Simulation summary

Pd13Sn2 (P-1) / DFT (r2SCAN) / formation energy: -0.29 eV/atom
In2AlP3 (Imm2) / hybrid DFT (HSE06) / formation energy: -0.46 eV/atom
Cu2NiSiO5 (C2/m, #12) / r²SCAN+U / formation energy: -1.65 eV/atom
La2AgIn8 (P4/mmm, #123) / revTPSS / formation energy: -0.39 eV/atom
ordered In0.2Ga0.8Sb (R3m, #160) / r²SCAN+rVV10 / formation energy: -0.19 eV/atom
Zr4Zn2S (Fd-3m) / DFT (r2SCAN) / formation energy: -0.69 eV/atom
Sc3AsTe3 (I4132, #214) / r²SCAN+rVV10 / formation energy: -1.47 eV/atom
TiGeSb (P4/nmm) / DFT (r2SCAN) / formation energy: -0.45 eV/atom
Rh2Al9 (P21/c, #14) / DFT (r2SCAN) / formation energy: -0.52 eV/atom
distrontium cuprate (Sr2CuO3) (Immm, #71) / r²SCAN+rVV10 / formation energy: -2.38 eV/atom
Sc3Ir4Al (Pmmm, #47) / DFT (r2SCAN) / formation energy: -1.08 eV/atom
Sc15In16SbO48 (R3, #146), without spin polarization / r²SCANh / formation energy: -2.74 eV/atom